crystal; symmetry; theory; remark; result
IrTi₆P₂; P6̄2m, hexagonal; r²SCAN; -; bulk modulus B 156 GPa
CaLa4Cu6S10; P-1; r²SCAN shifted to the HSE06 gap; -; "refractive index at 589 nm in a direction 31° from the a axis 2.89; refractive index for 589 nm light polarised at an angle of 45° to the b-axis 2.99; refractive index for 589 nm light polarised at an angle of 46° to the b-axis 3.03"
SiS; Cmc2₁, orthorhombic; r²SCAN + spin-orbit coupling; -; "spin-orbit-induced spin splitting in the valence band 0.00 meV; conduction-band spin splitting Δc 0.00 meV"
TbBaNaCl₆; P3̄1c, trigonal; HSE06; 4f levels left out; theoretical band gap Eg 6.72 eV
GaZn₃Ba₂Ge₄; P4̄m2, tetragonal; r²SCAN; -; "bare Drude plasma energy 4.36 eV; minimum unscreened ħω_p over polarizations 0.89 eV; lowest plasmon energy ħω_pl 12.40 eV; fraction of incident sunlight absorbed by an opaque specimen 43 %; fraction of daylight transmitted by a 10-nm-thick film 20 %; hyperbolic window width 0.77 eV"
Gd₂Ce₅O₁₃; R3m, rhombohedral; r²SCAN; -; energy offset ΔE to the next same-spin valence band 0.00 eV
AuCa₂Na₃O₆; C2/m, monoclinic; r²SCAN; -; "electric field gradient Vzz at Ca 3.00 ×10²¹ V/m²; calcium electric field gradient (EFG) asymmetry parameter 0.23; magnitude of the Ca quadrupole coupling constant 2.96 MHz; highest-frequency Ca NQR line 0.631 MHz"
Fe₄TiHf₃; P4/mmm, tetragonal; r²SCAN; -; "rigidity modulus 92.2 GPa; elastic modulus (E) 234 GPa; lateral contraction ratio ν 0.27; calculated density 11.4 g/cc; bulk modulus B 167 GPa; universal anisotropic index 0.37"
LaMgSi; I4/mmm; r²SCAN; -; "bare Drude plasma energy 2.00 eV; minimum unscreened ħω_p over polarizations 1.77 eV; lowest plasmon energy ħω_pl 13.10 eV; fraction of incident sunlight absorbed by an opaque specimen 52 %; fraction of daylight transmitted by a 10-nm-thick film 26 %; hyperbolic window width 0.00 eV"
NaCo(CO3)2; R-3; r²SCAN+U; -; "mean atoms-in-molecules (AIM) charge on Na 0.90 e; mean atoms-in-molecules (AIM) charge on Co 1.64 e; mean atoms-in-molecules (AIM) charge on C 2.38 e; mean atoms-in-molecules (AIM) charge on O -1.22 e"
Zr₃HfO₈; P1, triclinic; r²SCAN; -; effective mass of electrons 2.90 mₑ
ZnAuBa₂Ge₂; P6̄m2, hexagonal; r²SCAN; -; "distance between the nearest gold and germanium atoms 2.57 angstrom; distance between the nearest zinc and germanium atoms 2.57 angstrom; distance between the nearest barium and germanium atoms 3.52 angstrom"